Simulation summary

With RPBE on r²SCAN+rVV10 geometries, we obtain for a short-circuited TiN(111)/ZrO2(001)/TiN(111) capacitor with a polar Pca2_1 film and Ti-terminated electrodes (8 cation planes thick, rock-salt TiN strained to fit the film, abrupt single-domain model, polarization counted from cubic fluorite, with 1/2 O removed for each outermost cation at its top interface) (remark: not checked against measurements) an energy per unit area for upward polarization relative to downward of 0.08 J/m². With PBEsol with a finer k-mesh on r²SCAN+rVV10 geometries, we obtain for a shorted capacitor of wurtzite Al0.67Sc0.33N (0001) between Ti-ended TiN(111) electrodes (8 cation planes thick, ordered alloy with zigzag chains of the rarer cation, rock-salt TiN strained to fit the film, single domain, with 1/3 O added for each outermost cation at its top interface) (remark: not checked against measurements; the electrode is strained by up to 5.6%; an interface reacted) an energy per unit area for upward polarization relative to downward of -0.42 J/m². With spin-polarized r²SCAN+rVV10 on geometries relaxed without spin, we obtain for (0001)-oriented wurtzite Al0.67Sc0.33N sandwiched between bottom Pt(111) and top Au(111) in short circuit (8 cation planes thick, ordered alloy with zigzag chains of the rarer cation, fcc Pt and fcc Au strained to fit the film, abrupt single-domain model) (remark: not checked against measurements) an energy per unit area for upward polarization relative to downward of -0.18 J/m². Calculations on a short-circuited TaN(111)/Hf0.5Zr0.5O2(001)/TaN(111) capacitor with a polar Pca2_1 film and Ta-terminated electrodes (8 cation planes thick, ordered alloy, rock-salt TaN strained to fit the film, abrupt single-domain model, polarization counted from cubic fluorite, with 1/2 O added and 1/2 H added for each outermost cation at its top interface) with PBEsol with a finer k-mesh on r²SCAN+rVV10 geometries (remark: not checked against measurements; an electrode reconstructed) yield an energy per unit area for upward polarization relative to downward of 0.14 J/m².